Computed values

crystal	case	functional	remark	defect-induced Zn 2p BE shift in the initial-state approximation (one atom, 3.3 Å from the defect center) [eV]	defect-induced O 1s BE shift in the initial-state approximation (one atom, 3.3 Å from the defect center) [eV]	defect-induced O 1s BE shift in the initial-state approximation (one atom, 3.4 Å from the defect center) [eV]	defect-induced O 1s BE shift in the initial-state approximation (one atom, 3.6 Å from the defect center) [eV]
amorphous SiO$_2$ film on amorphous InGaZnO$_4$	interstitial O (charge +1; spin moment 1 μB; 2.7 Å into the amorphous InGaZnO4 from the interface; nearest its centre are O at 0.0 Å, O at 1.3 Å and In at 2.4 Å) in a stack	PBEsol on HSE06 geometries	atoms' shifts narrowly missed their lab check; one small model of the interface; includes a wider rearrangement of the stack	0.04	0.05	0.31	0.26